Task: estimate the SG4 result for Sr substituting for Ca in Ca2MgPd4Sb3 (space group P-4m2) (1 in 8) (remark: doubtful: it includes the strain energy of another functional's geometry).
Answer: substitution energy E_sub -0.15 eV

Q: What does DFT-LDA give for Ge substituting for O in rock-salt CaO (space group Fm-3m) (1 in 27) (remark: doubtful: it includes the strain energy of another functional's geometry)?
A: The substitution energy E_sub is 10.82 eV.

Q: What does GGA-PBEsol give for Ba substituting for Ca (6-fold site) in Ca4IrO6 (space group R-3c) (1 in 16) (remark: doubtful: two programs disagree under PBEsol)?
A: The substitution energy E_sub is 2.33 eV.

Task: estimate the HSE result for Zr substituting for Nb in NbWCo4 (space group P-3m1) (1 in 6) (remark: doubtful: it includes the strain energy of another functional's geometry).
Answer: substitution energy E_sub -0.27 eV

Q: What does r²SCAN+SOC give for zinc incorporated on the platinum sublattice (site 2 of 2) in D024 TiPt3 (space group P6_3/mmc) (1 in 24) (remark: doubtful: it includes the strain energy of another functional's geometry)?
A: The substitution energy E_sub is 0.36 eV.

Task: estimate the HSE result for iron incorporated on the niobium sublattice in Nb2AlC MAX phase (1 in 16).
Answer: substitution energy E_sub 2.17 eV

Q: What does MACE-MPA-0 (machine-learned potential) give for B substituting for C (next to 6 Ta) in Zr2Ta2MoC5 (space group Cm) (1 in 15)?
A: The substitution energy E_sub is 0.01 eV.

Task: estimate the GGA-PBEsol result for indium incorporated on the zinc sublattice (site 2 of 2) in BeHgZn2Te4 (space group I-4) (1 in 10) (remark: doubtful).
Answer: substitution energy E_sub 0.99 eV

Q: What does r²SCAN give for P substituting for S (site 3 of 7) in TaMo3S7Se (space group P3m1) (1 in 28) (remark: doubtful: it includes the strain energy of another functional's geometry)?
A: The substitution energy E_sub is 2.20 eV.

Task: estimate the GGA-PBEsol result for hafnium incorporated on the titanium sublattice in TiRh3In2 (space group P4/mmm) (1 in 4).
Answer: substitution energy E_sub -0.16 eV

Task: estimate the r²SCAN result for arsenic incorporated on the selenium sublattice (5-fold site) in BaSe3 (barium triselenide) (space group Cmcm) (1 in 24).
Answer: substitution energy E_sub 1.46 eV

Q: What does DFT-LDA give for antimony incorporated on the selenium sublattice in Ba2Ag2NiO2Se2 (space group I4/mmm) (1 in 8) (remark: doubtful: it includes the strain energy of another functional's geometry)?
A: The substitution energy E_sub is 1.60 eV.

Task: estimate the GGA-PBEsol result for tellurium incorporated on the antimony sublattice (site 3 of 7) in In2Ga2Al3Sb7 (space group P1) (1 in 14) (remark: doubtful).
Answer: substitution energy E_sub 0.18 eV

Q: What does r²SCAN+D3(BJ)-ATM give for indium incorporated on the mercury sublattice in HgGa2Se3Te (space group P1) (1 in 5) (remark: doubtful: it includes the strain energy of another functional's geometry)?
A: The substitution energy E_sub is 0.18 eV.

Task: estimate the HSE result for hafnium incorporated on the zirconium sublattice (site 1 of 2) in ZrCuGa (space group P-6m2) (1 in 12).
Answer: substitution energy E_sub 0.18 eV

Q: What does GGA-PBEsol give for Sb substituting for Se (site 2 of 7) in GeGa4Se7 (space group Pc) (1 in 28)?
A: The substitution energy E_sub is 1.89 eV.

Q: What does HSE give for carbon incorporated on the nitrogen sublattice (site 1 of 4) in ordered Sc0.5Al0.5N (space group C2/m) (1 in 16) (remark: doubtful: it includes the strain energy of another functional's geometry)?
A: The substitution energy E_sub is 4.70 eV.

Task: estimate the vdW-DF-C09 result for nickel incorporated on the copper sublattice in La2Pd3CuAl4 (space group P-4m2) (1 in 4) (remark: doubtful: it includes the strain energy of another functional's geometry).
Answer: substitution energy E_sub -0.32 eV

Task: estimate the DFT-LDA result for Bi substituting for Pb (site 2 of 3) in Pb3Sn2HgTe6 (space group Pm) (1 in 6) (remark: doubtful: it includes the strain energy of another functional's geometry).
Answer: substitution energy E_sub 0.17 eV

Task: estimate the HSE result for niobium incorporated on the ruthenium sublattice in Ru2B3 (space group P6_3/mmc) (1 in 16).
Answer: substitution energy E_sub 0.66 eV

Task: estimate the HSE result for Fe substituting for Pd in Na2PdH4 (space group I4/mmm) (1 in 4) (remark: doubtful: it includes the strain energy of another functional's geometry).
Answer: substitution energy E_sub 1.93 eV

Q: What does r²SCAN give for oxygen incorporated on the nitrogen sublattice (next to 6 Ta) in Ta2WMoN4 (space group P3m1) (1 in 16)?
A: The substitution energy E_sub is -1.06 eV.

Task: estimate the r²SCAN result for Zn substituting for Ga in CrCo2Ga (space group Fm-3m) (1 in 8).
Answer: substitution energy E_sub 1.06 eV

Q: What does HSE give for I substituting for Cl in K3YCl6 (space group R-3) (1 in 18)?
A: The substitution energy E_sub is 1.02 eV.